Computed values

[DFT-PBE] L11 PtCu in R-3m, rhombohedral: density of states within about 0.2 eV of the Fermi level = 0.441 states/eV per atom, mean Fermi velocity = 7.197 10⁵ m/s
[DFT-PBE] In₂NSb in R3m, rhombohedral: density of states within about 0.2 eV of the Fermi level = 0.379 states/eV per atom
[DFT-r2SCAN] (001) PdNiSi₂ surface in P2₁/m, monoclinic, 5.8 Å thick film: density of states within about 0.2 eV of the Fermi level = 0.508 states/eV per atom
[PBE+D4] ε-Cu₃Sb: density of states within about 0.2 eV of the Fermi level = 0.317 states/eV per atom
[DFT-PBEsol] Ca₂N, thin (11-20)-oriented layer, thickness ≈ 9 Å, Sr substituted for the outermost Ca: density of states within about 0.2 eV of the Fermi level = 0.388 states/eV per atom
[DFT-PBE] hexagonal Pd₂Si: density of states within about 0.2 eV of the Fermi level = 0.215 states/eV per atom
[PW91+SOC] Au in Im-3m, (110) surface, 4.6 Å film: density of states within about 0.2 eV of the Fermi level = 0.343 states/eV per atom
[DFT (LDA)] GaHg in P2₁3, cubic: density of states within about 0.2 eV of the Fermi level = 0.450 states/eV per atom
[optB88-vdW] ZrPbPBr in Pmn21: density of states within about 0.2 eV of the Fermi level = 0.423 states/eV per atom
[DFT (LDA)] Ni₃TeP₃Cl₃ in R3, rhombohedral, 2D sheet, 1-layer: density of states within about 0.2 eV of the Fermi level = 0.560 states/eV per atom
[DFT-PBE] (010) MnNiP surface in Pnma, orthorhombic, 6.9 Å thick film: density of states within about 0.2 eV of the Fermi level = 0.750 states/eV per atom, spin polarisation near the Fermi level = -29.65 %, largest spin moment on one atom = 2.604 μB
[DFT-PBEsol] δ-WN in P-6m2: density of states within about 0.2 eV of the Fermi level = 0.496 states/eV per atom, mean Fermi velocity = 7.239 10⁵ m/s
[DFT-r2SCAN] (001) W₂Mo surface in Fmmm, orthorhombic, 6.7 Å thick film: density of states within about 0.2 eV of the Fermi level = 0.793 states/eV per atom
[DFT (LDA)] CaC2-type LuC2 in I4/mmm, (100) surface, 8.8 Å film: density of states within about 0.2 eV of the Fermi level = 0.307 states/eV per atom
[WC] (100) Nb₂AsP surface in Imm2, orthorhombic, 8.5 Å thick film: density of states within about 0.2 eV of the Fermi level = 0.706 states/eV per atom
[MS2] (111) fluorite-type AuAl₂ surface, 3.5 Å thick film: density of states within about 0.2 eV of the Fermi level = 0.384 states/eV per atom
[DFT-PBEsol] (001) MgFe₂O₃ surface in I4/mmm, tetragonal, 6.4 Å thick film: density of states within about 0.2 eV of the Fermi level = 0.810 states/eV per atom, spin polarisation near the Fermi level = -85.27 %, largest spin moment on one atom = 3.306 μB
[DFT (LDA)] FeNiB₂, thin (010)-oriented layer, approximately 9 Å thick, indexed in the unit cell of the ordered structure: density of states within about 0.2 eV of the Fermi level = 0.463 states/eV per atom
[DFT-PBEsol] (010) ZrGa₂ surface in Cmmm, orthorhombic, 19.5 Å thick film: density of states within about 0.2 eV of the Fermi level = 0.371 states/eV per atom
[r2SCAN+SOC] (001) rocksalt InTe surface, 15.7 Å thick film: density of states within about 0.2 eV of the Fermi level = 0.430 states/eV per atom
[PBE+D3(BJ)] NbSe₂ in P6₃/mmc, hexagonal, 2D sheet, 4 layers thick: density of states within about 0.2 eV of the Fermi level = 0.902 states/eV per atom
[DFT-PBE] (10-10) SiNb₂N₃ surface in P-3m1, trigonal, 7.4 Å thick film: density of states within about 0.2 eV of the Fermi level = 0.577 states/eV per atom
[DFT (LDA)] In, thin (001)-oriented layer, thickness ≈ 7 Å, Ag substituted for the outermost In: density of states within about 0.2 eV of the Fermi level = 0.317 states/eV per atom
[DFT-PBE] (10-10) Mg₅Ge surface in R32, rhombohedral, 4.7 Å thick film: density of states within about 0.2 eV of the Fermi level = 0.546 states/eV per atom
[DFT-PBEsol] Au₃Cu in Pm-3m, cubic: density of states within about 0.2 eV of the Fermi level = 0.315 states/eV per atom
[rSCAN] WGeSi, thin (110)-oriented layer, thickness ≈ 12 Å, Pt substituted for the outermost Ge: density of states within about 0.2 eV of the Fermi level = 0.498 states/eV per atom
[DFT (LDA)] (110) B2 CeTe surface, 5.3 Å thick film: density of states within about 0.2 eV of the Fermi level = 4.211 states/eV per atom, spin polarisation near the Fermi level = 82.21 %, largest spin moment on one atom = 1.211 μB
[vdW-DF-cx] TaS₂ in R-3m, rhombohedral, 2D sheet, 4 layers thick: density of states within about 0.2 eV of the Fermi level = 0.492 states/eV per atom
[DFT-r2SCAN] (001) CoAl surface in C2/m, monoclinic, 7.8 Å thick film: density of states within about 0.2 eV of the Fermi level = 0.488 states/eV per atom, spin polarisation near the Fermi level = -3.97 %, largest spin moment on one atom = 1.459 μB
[DFT-r2SCAN] MgAg₃ in I4/mmm, tetragonal: density of states within about 0.2 eV of the Fermi level = 0.271 states/eV per atom, mean Fermi velocity = 13.63 10⁵ m/s
[DFT-PBEsol] (010) Ru₂PtNi surface in Cm, monoclinic, 5.3 Å thick film: density of states within about 0.2 eV of the Fermi level = 1.545 states/eV per atom
[DFT-r2SCAN] AgAl₃, thin (100)-oriented layer, approx. thickness: 10 Å, orientation: {111} (parent cubic basis), substitution: Sn for outermost Al (remark: doubtful): density of states within about 0.2 eV of the Fermi level = 0.359 states/eV per atom